* monoclinic N4O2Zr9 (10-3) surface in C2/m, No. 12: DFT (PBEsol) work function Φ 3.13 eV